Calculated properties

r2SCAN+rVV10 run on Pca2₁ Hf₀.₅Zr₀.₅O₂ with 6.25% Mg on cation sites, compensated by vacancies on 3.12% of O sites, (111) film at +2% biaxial strain, one quasi-random Hf15Zr15Mg2O62 cell finished: mean Bader charge of Mg = 1.76 e